AlBF8Mg (Cm) by HSE06+D3(BJ) (remark: doubtful) -> energy of mixing ΔE_mix (reference states: MgB2F8 and MgAl2F8, both in space group C2/m) 10.14 meV/atom